DFT results

We ran rev-vdW-DF2 on PrNdSb2 (R-3m) and found that its volume per atom is 32 Å³/atom.
When Co2FeAl (Fm-3m) (j: 0.5, double counting: fixed, bands: r2scan, kelvin: 600) is calculated with r2SCAN+DMFT at 600 K with J = 0.5 eV and a fixed double counting, the sensitivity of the electrical resistivity to a factor-of-ten decrease in the assumed scattering rate is 8 %, the paramagnetic-state power factor at 600 K from dynamical mean-field theory is 6.5 μW/(cm K²) and the paramagnetic-state electron thermal conductivity at 600 K from dynamical mean-field theory is 9.1 W m⁻¹ K⁻¹.
We ran r2SCAN+rVV10 on LiSr₄CuO₄(CO₃)₂ (#121) and found that its crystallographic density D_x is 4.58 g/cc, its decomposition energy (negative if stable) is -21 meV/atom and its cohesive energy per atom is 5.59 eV per atom.
We ran HSE on Ca₄ZnO₅ (#87) and found that its computed E_g is 4.8 eV.
When SrGeTeO₆ (#149) (temperature: 300) is calculated with Boltzmann equation in PET-MAD, on a structure that the potential relaxed and DFT didn't, the relative coherence contribution to the lattice thermal conductivity at 300 K (BTE, machine-learned potential) is 2.00 %, the fraction of the scattering of heat-carrying phonons arising from four-phonon (4ph) processes at 300 K in a Boltzmann transport calculation with a machine learning interatomic potential (MLIP) is 4.0 %, the MFP below which phonons contribute 50% of κ_lat at 300 K (ML potential, BTE) is 32.8 nm, the lattice thermal conductivity along the a axis at 300 K from the Boltzmann transport equation with a machine learning interatomic potential is 11.47 W m⁻¹ K⁻¹, the κ_lat along the b axis at 300 K from the phonon Boltzmann equation with a machine-learned potential is 11.47 W m⁻¹ K⁻¹ and the lattice thermal conductivity along the c axis at 300 K (BTE, MLIP) is 5.46 W m⁻¹ K⁻¹.
When NiCu₂Zn (#123) (start: PBEsol) is calculated with G₀W₀@PBEsol, the Fermi-level renormalisation factor Z from one-shot GW on PBEsol is 0.66, the quasiparticle band narrowing at the Fermi energy (G₀W₀ on top of PBEsol) is 16 % and the occupied band width W_occ (G0W0 starting from PBEsol) is 10.37 eV.
We ran GGA-PBEsol on LaNbSi₃ (#194) (wavelength: 633, thickness: 10) and found that its CIELAB yellow-blue coordinate b* is -3, its chroma in the L*a*b* color space is 3, its solar-weighted absorptance of a planar surface is 48 %, its visible light transmittance of a film 10 nm thick is 19 %, its width of the spectral range with hyperbolic behavior is 0.00 eV and its reflectivity difference ΔR between polarisations at λ = 633 nm is 1 points.
When Sc₅AsTe₅ (#12) is calculated with phonons alone in r2SCAN, at 300 K, the mean free path of conduction electrons at 300 K with the r2SCAN meta-GGA is 6.7 nm.
We ran HSE on ZrMoO₅ (#15) and found that its total magnetic moment per atom is 0.0 μB per atom.
When kesterite-type Cu₂ZnGeS₄ (temperature: 300) is calculated with r²SCAN, the LTC in the direction of easiest heat flow at 300 K from the phonon Boltzmann equation at the r2SCAN level is 8.26 W m⁻¹ K⁻¹, the isotropic average of the lattice thermal conductivity tensor at 300 K without isotopic disorder (phonon Boltzmann equation, r2SCAN meta-GGA) is 8.33 W m⁻¹ K⁻¹, the proportion of heat-carrying phonon scattering due to four-phonon interactions in an r2SCAN BTE calculation at 300 K is 12.2 %, the MFP below which phonons contribute 50% of κ_lat at 300 K (r²SCAN, BTE) is 154.5 nm, the r2SCAN-BTE κ_l ∥ a at 300 K is 8.26 W m⁻¹ K⁻¹ and the lattice contribution to the thermal conductivity along b at 300 K (Boltzmann transport, r2SCAN meta-GGA) is 8.26 W m⁻¹ K⁻¹.
We ran r²SCAN on the (105) surface of CuCdAuSiSe4 (I-4) and found that its γ_surf is 0.3 J/m².
We ran the Boltzmann equation for a metal (on r2SCAN's electron-phonon coupling, with PBEsol's spin-orbit correction) on Hf3AlC2 MAX phase (P63/mmc) and found that its electronic mean free path ℓ at T = 300 K from r²SCAN, with any spin–orbit coupling correction included is 11.6 nm, its phonon-limited electrical resistivity at 300 K (r2SCAN, including any spin-orbit correction) is 21.60 μΩ-cm, its r2SCAN resistivity of a square wire of width 8 nm at 300 K, including any spin-orbit correction is 29.2 μΩ-cm, its Drude scattering time τ at 300 K is 17.89 fs, its maximum-to-minimum directional resistivity ratio from r2SCAN with any spin-orbit coupling correction is 5.73 and its phonon-limited resistivity at 300 K along the most conductive direction (r2SCAN, with any spin-orbit correction) is 15.65 μΩ-cm.
When Ti₈C₅ (#166) is calculated with r²SCAN, the computed E_g is 0.0 eV.
We ran r²SCAN on Li₂S₂ (#136) and found that its volume per atom is 19 Å³/atom.
When InSn₂Te₃ (#164) is calculated with r²SCAN, the elastic shear modulus is 20 GPa and the Young's modulus is 52 GPa.
When Fe₃Ni (#194) is calculated with r²SCAN, the computed E_g is 0.0 eV.